Computed values

Task: estimate the HSEsol result for K2CdSiS4 (space group C222).
Answer: calculated band gap 3.1 eV

Task: estimate the DFT (r2SCAN) result for intermetallic MnIr2Al4 (space group I41/amd).
Answer: calculated band gap 0.0 eV

Q: What does r2SCAN+rVV10 give for K2LiRhCl6 (potassium lithium rhodium chloride) (space group Fm-3m)?
A: The calculated band gap is 1.6 eV.

Task: estimate the r2SCAN+rVV10 result for thallium monosulfide (TlS) (space group Pnma).
Answer: calculated band gap 1.1 eV
Experimentally, TlS (I4/mcm) has a band gap of 0.9 eV.

Q: What does DFT (r2SCAN) give for Sb2C6AsF9 (space group Pm)?
A: The calculated band gap is 0.0 eV.

Task: estimate the DFT (r2SCAN) result for InAlSe3 (space group Cc).
Answer: calculated band gap 1.7 eV

Task: estimate the hybrid DFT (HSE06) result for rhodium vanadate (RhVO4) (space group Pnc2).
Answer: calculated band gap 1.3 eV

Q: What does DD-r2SCANH with spin-orbit coupling give for Sr3Sc2O5Cl2 (space group I4/mmm)?
A: The calculated band gap is 7.2 eV.

Q: What does HSE06 with spin-orbit coupling give for AcCuCl4 (actinium copper chloride) (space group I41/a)?
A: The calculated band gap is 4.5 eV.

Q: What does DFT (r2SCAN) give for intermetallic MnRhIr (space group I4mm)?
A: The calculated band gap is 0.0 eV.

Task: estimate the DFT (r2SCAN) result for Fe5NiAs6 (iron nickel arsenide) (space group C2/m).
Answer: calculated band gap 0.0 eV

Q: What does hybrid DFT (HSE06) give for HgPdS2 (mercury palladium sulfide) (space group I41/a)?
A: The calculated band gap is 1.4 eV.

Q: What does r2SCANh give for RaAlGeH (space group Pmn21)?
A: The calculated band gap is 1.4 eV.

Task: estimate the DFT (r2SCAN) result for intermetallic BaCa2Cd4Zn2 (space group Imma).
Answer: calculated band gap 0.0 eV

Q: What does r2SCANh give for CsBiO2 (cesium bismuth oxide) (space group C2/c)?
A: The calculated band gap is 3.4 eV.

Q: What does DFT (r2SCAN) give for CH3NH3GeCl3 perovskite (space group R3m)?
A: The calculated band gap is 3.0 eV.

Q: What does hybrid DFT (HSE06) give for Rb2LiTaO4 (rubidium lithium tantalum oxide) (space group Cmc21)?
A: The calculated band gap is 5.5 eV.

Q: What does DFT (r2SCAN) give for intermetallic CsMnAu4 (space group P-6m2)?
A: The calculated band gap is 0.0 eV.

Q: What does hybrid DFT (HSE06) give for alpha-cesium tetraiodocadmate?
A: The calculated band gap is 3.8 eV.

Q: What does DFT (r2SCAN) give for K2NaIrF6 (potassium sodium iridium fluoride) (space group Fm-3m)?
A: The calculated band gap is 3.0 eV.

Q: What does evGW0 give for Mg2SCl2 (space group P-3m1)?
A: The calculated band gap is 6.7 eV.

Q: What does hybrid DFT (HSE06) give for zinc nitrate (Zn(NO3)2) (space group R-3)?
A: The calculated band gap is 4.3 eV.

Q: What does hybrid DFT (HSE06) give for Bi3O3(OH)S (space group P21/m)?
A: The calculated band gap is 1.8 eV.

Q: What does DFT (r2SCAN) give for triiron aluminide (Fe3Al) (space group P63/mmc)?
A: The calculated band gap is 0.0 eV.
In the lab, Fe3Al (Fm-3m) shows a band gap of 0 eV (metallic, no gap).

Task: estimate the DFT (r2SCAN) result for Li2LaBO4 (space group I-42m).
Answer: calculated band gap 5.0 eV

Task: estimate the r2SCANh result for behierite (tantalum borate).
Answer: calculated band gap 5.0 eV

Q: What does r2SCAN+rVV10 give for YH2Cl (space group Cmcm)?
A: The calculated band gap is 2.7 eV.

Q: What does r2SCAN+rVV10 give for Na4TiS4 (sodium titanium sulfide) (space group P-421c)?
A: The calculated band gap is 2.6 eV.

Q: What does DFT (r2SCAN) give for NiV3S6 (nickel vanadium sulfide) (space group P-1)?
A: The calculated band gap is 0.0 eV.

Q: What does hybrid DFT (HSE06) give for MgHPO4 (space group P21)?
A: The calculated band gap is 7.6 eV.

Task: estimate the hybrid DFT (HSE06) result for Tl2PdSe2 (thallium palladium selenide) (space group Pbam).
Answer: calculated band gap 0.1 eV

Q: What does DFT (r2SCAN) give for NaHfI5 (sodium hafnium iodide) (space group P-1)?
A: The calculated band gap is 2.5 eV.